Simulation summary

According to r²SCAN+rVV10, hexagonal TbScO₃ with 4H stacking (stress-free, space group P31c) (remark: not checked against measurements; the 4H hexagonal cell's phonons weren't tested) has an avg. bond distance for Tb of 2.303 Å, an effective co-ordination number of terbium of 5.7, an avg. bond distance for Sc of 2.100 Å and an effective co-ordination number of scandium of 5.7.